According to transition-state theory on r2SCAN+rVV10, the reaction O-H* + O-GeBr3* → (O)2GeBr2* + HBr (later ligand exchange; following O-H* + GeBr4 → O-GeBr3* + HBr; the grafted Ge is bonded to one O of the surface) on amorphous SiO₂ with a surface OH density of 4.1 nm⁻² (simulation box cross-sectional area: 1.45 nm2) (remark: this method missed its lab check on barriers; one patch of a glass that a learned potential made) has a log₁₀(k/s⁻¹) for barrier crossing at 100 °C of -1.9, a log₁₀(k/s⁻¹) for barrier crossing at 200 °C of 1.0, a log₁₀(k/s⁻¹) for barrier crossing at 300 °C of 2.9 and a log₁₀(k/s⁻¹) for barrier crossing at 400 °C of 4.2.

At the dielectric-dependent r2SCAN hybrid on r2SCAN geometries level, interstitial Be at the threading edge (a-type) dislocation in GaN (space group P63mc) (Burgers vector 1/3⟨11-20⟩, line along [0001], glide plane (1-100), core structure: 8 ring, one defect per 10.4 Å of line) (remark: the same calculation in r2SCAN missed its lab check in Si; the clean core has a lower form, which was corrected for; the core shifts or is rebuilt, so it depends on the defects' spacing) shows a segregation energy from the bulk (charge state +2) to the dislocation core (charge state 0), Fermi level at mid-gap, sign chosen so that positive means attraction of 4.65 eV.

At the TASK level, near-interface Ga vacancy in a pseudomorphic Al₀.₂₅Ga₀.₇₅N/GaN(0001) heterostructure (6.2 Å into GaN from interface 1, Ga-polarity (0001) face of GaN touching Al₀.₂₅Ga₀.₇₅N, 4 bonds to N) (remark: one site in one model; a metastable level in HSE06; the defect moves or rebonds away from this site; the same calculation in HSE06 missed its lab check) shows an E(+3/+2) − E_V, with E_V of GaN of 0.42 eV.

According to DFT-r2SCAN, a Zn atom (bonded to 4 O; to 5 O without the defect; 3.80 Å from the defect) at an O vacancy (charge 0; the missing O was bonded to 1 Ga and 3 Zn; nearest metals Zn at 1.2 Å, Ga at 1.4 Å, Zn at 3.0 Å, Zn at 3.2 Å and Ga at 3.2 Å) in amorphous In-Ga-Zn-O (In:Ga:Zn = 1:3:2) (remark: not checked against measurements; a learned potential made the glass; includes a lasting rearrangement of the glass; with the core hole its sign may differ) has a Zn 1s BE shift (initial state only) vs. mean Zn BE of the defect-free film of 0.13 eV and a ΔE_B(Zn 1s, initial state) with respect to the same site in the defect-free cell of -0.01 eV.

According to rev-vdW-DF2, an ordered monolayer of the phosphonic acid C4H11O3P (R-PO(OH)2 → RPO3H* + ½ H2, R = butyl) on clean titanium (0001) surface (1-molecule cell, 3.37 molecules/nm²) (remark: not checked against measurements; r2SCAN+rVV10's magnetism here may be an artefact; a packing that reacted further is lower, so the layer may not last; without spin, though the layer may be magnetic) has an average reaction energy per adsorbate (uncoated surface and gas as reference, negative = favourable) of -4.14 eV and a monolayer formation energy per unit area from the uncoated surface and the gas (negative if favourable) of -14.0 eV/nm².

At the one-shot HSE06 on r2SCAN+rVV10 orbitals and geometries level, a substrate-free Hf₀.₅Zr₀.₅O₂ film 8 cation layers thick, cut parallel to the (001) plane of the tetragonal P42/nmc crystal (hkl relative to a 3.6 Å × 3.6 Å × 5.2 Å cell, alternating Hf and Zr cation planes, each surface covered with 2 H₂O per 26 Å² cell) (remark: not checked against measurements; it may have no barrier to the lower form; only metastable) shows an energy above the monoclinic bulk (space group P21/c), with H₂O referenced to the free molecule at 0 K of 150.0 meV per cation.

According to HISS, the oxygen–vacancy complex (O(C)–V(C)) in 4H-silicon carbide (space group #186) (on a hexagonal C lattice site and a quasi-cubic C lattice site, respectively, total spin moment 1 μB in the +3 charge state and 0 μB in the +2 charge state) (remark: one charge is never the lowest (negative U); the pair isn't bound at some charges; such values missed their lab check) has a reorganization energy in charge state +3, from the optimized geometry of charge state +2 of 0.60 eV, a mean number of phonons emitted (Huang–Rhys factor) on relaxing in charge state +3 from the charge +2 geometry of 12, an effective vibrational quantum ħΩ at charge +3 along the generalized coordinate Q between charge states +3 and +2 of 45 meV, a reorganization energy in charge state +2, from the optimized geometry of charge state +3 of 0.64 eV, a mean number of phonons emitted (Huang–Rhys factor) on relaxing in charge state +2 from the charge +3 geometry of 12 and an effective vibrational quantum ħΩ at charge +2 along the generalized coordinate Q between charge states +3 and +2 of 51 meV.

At the r2SCAN+rVV10 level, a free-standing (112) film of 10 cation layers cut from tetragonal (P42/nmc) HfO2 (indexed on a 3.6 × 3.6 × 5.2 Å cell, bare) (remark: this method missed its lab check; it may have no barrier to the lower form; only metastable) shows a deviation of the cation interplanar spacing d_1,2 from its bulk value (planes indexed from the surface, averaged over the two film surfaces) of -18.1 %, a deviation of the cation interplanar spacing d_2,3 from its bulk value (planes indexed from the surface, averaged over the two film surfaces) of 14.5 %, a deviation of the cation interplanar spacing d_3,4 from its bulk value (planes indexed from the surface, averaged over the two film surfaces) of -3.2 %, a deviation of the cation interplanar spacing d_4,5 from its bulk value (planes indexed from the surface, averaged over the two film surfaces) of 1.7 % and a deviation of the cation interplanar spacing d_5,6 from its bulk value (planes indexed from the surface, averaged over the two film surfaces) of -0.5 %.

At the rev-vdW-DF2 level, C2 adsorbed on the Si/Ti-terminated Ti₅Si₃(0001) surface (remark: this method missed its lab check; the program warned about an electronic state; an adsorbed atom has sunk below the surface) shows a formation energy (reference species: CH₄(g), H₂(g)) of 0.78 eV.

At the r2SCAN with a full core hole level, an O atom (neighbours Zn at 1.89 Å (which has 4 O), Zn at 2.01 Å (4 O), Zn at 2.02 Å (4 O), In at 2.31 Å (5 O); 3.3 Å from the defect) at an O vacancy (charge +2; the missing O was bonded to 2 In and 2 Zn; nearest metals In at 2.1 Å, Zn at 2.4 Å, In at 2.5 Å, Zn at 2.7 Å and Zn at 2.9 Å) in amorphous In-Ga-Zn-O (In:Ga:Zn = 5:1:3) (spectrum broadened by 1 eV, photon energies calibrated using the experimental ZnO peak) (remark: such values missed their lab check; a learned potential made the glass; includes a lasting rearrangement of the glass) shows an onset energy of the oxygen K-edge NEXAFS spectrum at the 0.25 Mb level of 531.68 eV, an intensity-weighted mean energy of the O K-edge absorption (528–548 eV) of 538.58 eV, an O K-edge XANES peak energy (peak 1 of 3) of 533.7 eV, an energy of the 2nd of 3 maxima in the oxygen K-edge X-ray absorption spectrum of 536.9 eV and a photon energy at the 3rd of 3 O K-edge absorption maxima of 541.6 eV.

At the DD-PBE0 level, interstitial H in amorphous In-Sn-O with an In/Sn atomic ratio of 1/1 (remark: a learned potential made the glass; not checked against measurements; some of its traps are shallow in r2SCAN, and may ionise in a larger cell) shows a between-site standard deviation of E_OH − E_hydride (charge state -1, OH adjacent to two trapped electrons) of 0.57 eV.

According to PW6B95-D3(BJ)//ωB97X-D3(BJ), the reactant complex of the gas-phase abstraction Ru(PhEt)(chd) + F → Ru(cyclo[CH2CHCHCHCHCH])(PhEt) + HF (doublet; PhEt: ethylbenzene, chd: 1,3-cyclohexadiene) (remark: not checked against measurements) has a relative enthalpy ΔH at 298 K (isolated reactants taken as zero) of -241.0 kJ mol⁻¹.